In the lab, Cr2AlC (P63/mmc) shows a linear thermal expansion coefficient of 13.3 10⁻⁶/K (211 MAX phase, polycrystal, dilatometry). We ran PBEsol on Cr2AlC MAX phase [P63/mmc] and found that its full-QHA αV/3 at 300 K (PBEsol) is 7.6 ppm/K and its fraction of the positive contribution to thermal expansion canceled by modes with negative Grüneisen parameters at 300 K (PBEsol) is 0.00 %.